First-principles data

| compound | space group | system | theory | result |
|---|---|---|---|---|
| KTl<sub>2</sub>Bi(110) | Fm-3m | 11.5-Å-thick slab | revPBE | electronic density of states near the Fermi level (within about 0.2 eV) 0.251 states/eV per atom |
| TiMo | - | slab model of the (010) surface, approximately 12 Å thick, {110} in cubic notation, with nickel replacing the outermost titanium | optB88-vdW | electronic density of states near the Fermi level (within about 0.2 eV) 1.347 states/eV per atom; degree of spin polarisation around E<sub>F</sub> -0.58 %; highest spin magnetic moment among all atomic sites 0.225 μB |